Computed values

formula, symmetry, case, functional, remark, surface energy [J/m²]
tetragonal CaIn4Pb4(101) surface, "I4/mmm, No. 139", -, r2SCAN, -, 0.35
monoclinic Ba2Sn(100) surface, "C2/m, No. 12", -, r2SCAN, perhaps lowered by a distortion, 0.52
triclinic Co2Ni13(112) surface, "P-1, No. 2", -, r2SCAN, -, 2.18
Nb19Ge5, P2/m, (110) surface, r2SCAN, -, 2.27
monoclinic NaCaIn4N4(112) surface, "P2/m, No. 10", -, r2SCAN+rVV10, -, 0.89
Ca2Rh3Sb, R-3m, (10-11) surface, r2SCAN, -, 1.32
CrFeB4, Pmmn, (101) surface, r2SCAN, -, 2.60
Nb5PS4, P-6m2, (10-10) surface, r2SCAN, -, 1.51
cubic La6Mg23Bi(100) surface, "Fm-3m, No. 225", differently terminated, r2SCAN, -, 0.91
tetragonal NbMoGeSi3(101) surface, "P4mm, No. 99", -, r2SCAN, -, 2.03
tetragonal PtAu4(103) surface, "I4/mmm, No. 139", -, r2SCAN, -, 1.11
Zr2V2C3, C2/m, (201) surface, r2SCAN, -, 2.37
hexagonal LiBe3B4N(0001) surface, "P-6m2, No. 187", -, r2SCAN, -, 0.95
rhombohedral Cs4BeBiSb(11-20) surface, "R3m, No. 160", -, r2SCAN+rVV10, -, 0.29
Mo3Re4Al, Im-3m, (321) surface, PBEsol, -, 3.32
rhombohedral Ti2W3Re2Os(10-11) surface, "R-3m, No. 166", -, r2SCAN, -, 3.55
orthorhombic PtGeO4(110) surface, "Cmmm, No. 65", -, r2SCAN, -, 1.70
cubic perovskite BaRuO3, Pm-3m, (211) surface, r2SCAN, -, 1.22
tetragonal TlAgGeTe3(210) surface, "P4/mcc, No. 124", -, r2SCAN, -, 0.17
Mg3GaN, Pm-3m, (210) surface, r2SCAN, -, 1.16
hexagonal BaHg5(21-31) surface, "P6/mmm, No. 191", -, r2SCAN, perhaps lowered by a distortion, 0.40
rhombohedral KCu3S2(0001) surface, "R-3m, No. 166", -, r2SCAN+rVV10, -, 0.39
Be4Si3P2Se3, P-4m2, (116) surface, r2SCAN, -, 0.95
GdMnCoCu3, Amm2, (013) surface, r2SCAN, -, 1.59
La13Bi11O24Se12, Amm2, (302) surface, r2SCAN, may be polar, 0.86
TcRuB4, Pmmn, (001) surface, r2SCAN, -, 2.86
orthorhombic YbNiC2(211) surface, "Amm2, No. 38", -, PBEsol, -, 1.79
orthorhombic Tl2Ca2O5(132) surface, "Cmcm, No. 63", -, r2SCAN, -, 0.82
trigonal ZrTi3Ta16N24(10-14) surface, "P312, No. 149", -, r2SCAN, -, 2.30
monoclinic PdSiSe3(20-1) surface, "C2/m, No. 12", -, r2SCAN+rVV10, -, 0.17
rhombohedral Sm6MoO12(0001) surface, "R-3, No. 148", -, r2SCAN, -, 0.83
ThSeS, F-43m, (331) surface, r2SCAN+rVV10, -, 0.72